Calculated properties

Crystal  Case  Method  Distance between Fe and P [Å]
gaseous Fe(PF3)⁻  quartet, anion of: (trifluorophosphine)iron  ωB97X-D3(BJ)  2.073